With PBEsol, we obtain for Na4H3F [P4/mmm, No. 123] (+2.25% shear strain between [110] and [001]) (remark: without LO-TO splitting) a highest optical phonon frequency at Γ of 895 1/cm. Calculations on Y3Sc3GaN7 [R3m, No. 160] with PET-OMat-S (machine-learned potential) (remark: without LO-TO splitting) yield a highest optical phonon frequency at Γ of 596 1/cm. With PET-OMat-S (machine-learned potential), we obtain for Cu4SeTe3 [P-6m2] (remark: without LO-TO splitting) a highest optical phonon frequency at Γ of 169 1/cm. With MACE-MPA-0 (machine-learned potential), we obtain for MgCuO2 [P3m1] (remark: without LO-TO splitting) a highest optical phonon frequency at Γ of 517 1/cm.